| compound | symmetry | system | method | result |
|---|---|---|---|---|
| B2 NiAl | Pm-3m | - | PBEsol | density of states within about 0.4 eV of the Fermi level 0.438 states/eV per atom |
| Mg₆RhAg (100) surface | I4/mmm | 4.6 Å thick film | HSE06 | work function 3.6 eV |
| CaPd4Ge2 | P42/mnm | (001) surface, 9.6 Å film | PET-OMat-S (machine-learned potential) | surface energy 1.2 J/m² |
| Sc₅MoN₆ (010) surface | C2/m | 4.7 Å thick film | HSE12s | theoretical band gap 0.0 eV |
| OsRuP₄ | P2/m | - | HLE17 | hole mass (harmonic mean over directions) 0.329 m_e |
| CuZnBi | F-43m | (110) surface, 6.6 Å film | HSE06 | density of states within about 0.2 eV of the Fermi level 0.205 states/eV per atom |
| Ti₂CAs | R3̄m | - | BEEF-vdW | density of states within about 0.2 eV of the Fermi level 0.692 states/eV per atom; mean Fermi velocity 3.084 10⁵ m/s |
| YbPtGe | Pnma | (010) surface, 6.5 Å film | SCAN+rVV10 | work function 4.0 eV |